Calculated properties

Q: What does r2SCAN+rVV10 give for neutral V_Al in Al2SnTe (space group I-42d, tetragonal) (aluminum chemical potential at its upper limit)?
A: The formation enthalpy is 1.4 eV.

Task: estimate the r2SCAN+U result for a neutral O vacancy in MnHfO3 (space group R-3) (O-rich).
Answer: formation enthalpy 6.7 eV

Task: estimate the r2SCAN+U+rVV10 result for neutral V_O in CoAl2O4 (space group Pnma, orthorhombic) (oxygen chemical potential at its upper limit).
Answer: formation enthalpy 6.2 eV

Task: estimate the r2SCAN+rVV10 result for neutral V_Se in Lu2CdSe4 (space group Fd-3m, cubic) (selenium chemical potential at its upper limit).
Answer: formation enthalpy 3.7 eV

Task: estimate the r2SCAN result for neutral V_N in Na5Ca7Co4N12 (space group Pm, monoclinic) (nitrogen chemical potential at its upper limit).
Answer: formation enthalpy 0.4 eV

Q: What does r2SCAN give for neutral V_O in CeSc2In9(BO3)12 (space group P-3, trigonal) (oxygen chemical potential at its upper limit)?
A: The formation enthalpy is 5.9 eV.

Task: estimate the r2SCAN+rVV10 result for neutral V_Te in sulphotsumoite (Bi3Te2S) (tellurium chemical potential at its upper limit).
Answer: formation enthalpy 1.7 eV

Q: What does r2SCAN+U give for neutral V_O in Cs9K3Mn2W4O24 (space group P-1, triclinic) (oxygen chemical potential at its upper limit)?
A: The formation enthalpy is 1.8 eV.

Task: estimate the r2SCAN+rVV10 result for neutral V_Bi in Pb3Bi2S6 (space group R-3m, rhombohedral) (bismuth chemical potential at its upper limit).
Answer: formation enthalpy 3.1 eV

Task: estimate the r2SCAN result for a neutral Al vacancy in Sc4AlN3 (space group Pmmn) (Al-rich).
Answer: formation enthalpy 1.8 eV

Task: estimate the r2SCAN+rVV10 result for a neutral Se vacancy in Sr4LaAsSe4 (space group I4/mmm) (Se-rich).
Answer: formation enthalpy 4.7 eV

Q: What does r2SCAN+rVV10 give for neutral V_Cd in CuCd2InSe4 (space group I-42m, tetragonal) (cadmium chemical potential at its upper limit)?
A: The formation enthalpy is 2.1 eV.

Q: What does r2SCAN give for neutral V_O in Ba4ErRu3O12 (space group C2/m, monoclinic) (oxygen chemical potential at its upper limit)?
A: The formation enthalpy is 3.6 eV.

Q: What does r2SCAN give for neutral V_C in W3ReC4 (space group Fmm2, orthorhombic) (carbon chemical potential at its upper limit)?
A: The formation enthalpy is 2.7 eV.

Q: What does r2SCAN give for neutral V_Te in Cr2(TeO3)3 (space group P-3c1, trigonal) (tellurium chemical potential at its upper limit)?
A: The formation enthalpy is 3.2 eV.

Q: What does r2SCAN give for a neutral Tl vacancy in TlAgCd2Se4 (space group I-42m) (Tl-rich)?
A: The formation enthalpy is 3.0 eV.